When an ultrathin sheet of C (uniaxial ΔL/L_0 = +1% along the in-plane direction orthogonal to a shortest lattice vector) is calculated with DFT-PBE, the separation of the outermost nuclei along the surface normal is 0.000 Å.
We ran DFT-PBE on a sheet of CaH2O2 (+1.5% biaxial strain in its plane) and found that its separation of the outermost nuclei along the surface normal is 4.180 Å, its shortest O nearest-neighbour distance is 0.970 Å and its maximum distance from O to its first-shell neighbors is 0.970 Å.
We ran DFT-PBEsol on an ultrathin sheet of GaS (uniaxial ΔL/L_0 = -1.5% along the in-plane direction orthogonal to a shortest lattice vector) and found that its separation of the outermost nuclei along the surface normal is 4.633 Å, its maximum distance from Ga to its first-shell neighbors is 2.434 Å and its in-plane strain perpendicular to the loading direction is 0.416 %.